Simulation summary

SrO-terminated tetragonal SrTiO3 (001), bare before modification, with 5.0 O/nm² substituted by 2 Cl each, 1.21 nm² cell; r2SCAN+rVV10 (remark: a rebuilt layer, which a real surface needn't reach; from a provisional projection); mean Cl-Ti ICOHP for added Cl bonded to 3 Sr and 1 Ti: -1.83 eV; avg. Cl–Ti ICOBI, added Cl coordinated by 3 Sr and 1 Ti atoms: 0.29; ⟨ICOHP⟩_Cl–Sr for added Cl bonded to 3 Sr and 1 Ti: -0.86 eV; mean Cl-Sr bond order ICOBI for added Cl bonded to 3 Sr and 1 Ti: 0.10